Simulation summary

1. TaN(10$\bar{1}$1) surface reaction CHC* → C2* + H* (ε phase, N-terminated slab): optB88-vdW//rev-vdW-DF2 (remark: not checked against measurements) ΔE of reaction with adsorbates at infinite separation -0.46 eV
2. bare NiSi(010), in the setting Pnma, whose b is the shortest axis versus amorphous SiO2 with 4.1 OH per nm², initial uptake of MoOCl4 with no inhibitor, precursor at 10 Pa: transition-state theory on optB88-vdW//r2SCAN+rVV10 (no better than guessing on published processes) (remark: r2SCAN+rVV10 missed its lab check on sticking probabilities; first steps on ideal surfaces, not a film's selectivity; one patch of a glass that a learned potential made; the slab has a lower form; this approach missed its lab check on selectivity; uptake on NiSi(010) may be too high) log10 of the uptake rate on NiSi(010) over that on SiO$_2$ at 250 °C 1.1, log10 of the uptake rate on NiSi(010) over that on SiO$_2$ at 400 °C 1.9, log10 of the uptake rate on NiSi(010) over that on SiO$_2$ at 550 °C 2.4
3. alpha-aluminum oxide in R$\bar{3}$c, #167, C–Zr complex (C$_{O}$–Zr$_{Al}$), charge -1, C1 symmetry, local vibrational mode: the highest of 2: r²SCAN (remark: its lab check passed, but had no case like this) mode frequency (harmonic) 1046 1/cm, harmonic LVM frequency (defect carbon as ¹³C instead of ¹²C) 1012 1/cm
4. a-GaZnO (Ga:Zn = 1:2), Zn atom (bonded to 4 O; 3.60 Å from the defect) at interstitial H (charge -1; as a hydroxyl; nearest metals Zn at 2.5 Å, Zn at 2.7 Å, Zn at 2.8 Å, Ga at 2.9 Å and Ga at 3.0 Å): r²SCAN (remark: not checked against measurements; a learned potential made the glass; it may ionize in a larger cell; metals trap two of the electrons, and in HSE06 such forms are almost never as stable as charge +1; without the cell's charged background, about 0.2 eV higher per unit of positive charge; with the core hole its sign may differ) initial-state Zn 1s core-level binding energy shift relative to the Zn average in the defect-free film 0.01 eV, initial-state chemical shift of the Zn 1s XPS binding energy from the same atom's defect-free value -0.32 eV